{"formula": "O vacancy with added F near the Al2SiO5/GaN(0001) interface", "case": "1.1 Å into the amorphous Al2SiO5 from interface 2, the N face, (000-1), of GaN against Al2SiO5", "xc": "HISS", "remark": "one site in one model; shallow levels aren't counted", "stable charge from the valence band maximum to the conduction band minimum of GaN [e]": 1}
{"formula": "Si_Zr substitutional defect in amorphous Zr41Si11N48", "case": "mean over sites", "xc": "r2SCAN", "remark": "not checked against measurements; a learned potential made the glass; some hops differ from the host atom's; sites were chosen for an easy hop of the host's atom", "binding energy to a neighboring Zr vacancy (positive = attractive) [eV]": 0.16, "vacancy-hop activation energy relative to Zr self-diffusion (migration barrier difference minus binding energy) [eV]": -0.70}